Calculated properties

We ran HISS on a H interstitial defect neighboring a vacancy on the Si sublattice (Hᵢ–V_Si) in quartz (silica) [No. 154] (net magnetization 0 μB (q = -1), 1 μB (q = -2)) (remark: a lower electronic state was found; one charge is never the lowest (negative U); one vibration describes it poorly; from an extrapolated curve; such barriers missed their lab check, and real ones can be far lower) and found that its non-radiative electron-capture barrier by Marcus theory, starting from charge state -1 is 0.04 eV.